Calculated properties

| Crystal | Space group | Functional | Remark | Energy relative to the composition-weighted average of Ag2GeO3 and Li2GeO3 in their P212121 forms [meV atom⁻¹] |
|---|---|---|---|---|
| Ag3LiGe2O6 | P21 | DFT (PBEsol) | doubtful: the cell and its end members may not have kept one structure | 4.821 |